DFT results

According to r2SCAN, the (11-23) surface of Ag3Zn2SbO6 (space group R-3c) (remark: may be polar) has a surface energy σ of 1.0 J m⁻².

At the r²SCAN+rVV10 level, the monoclinic CaBi4S7(20-3) surface (space group C2/m) shows a surface energy σ of 0.5 J m⁻².

At the r2SCAN level, the orthorhombic V4Si2C(011) surface (space group Pbam) shows a surface energy σ of 2.9 J m⁻².

At the r2SCAN level, the (110) surface of B2 ScPt (space group Pm-3m) shows a surface energy σ of 1.3 J m⁻².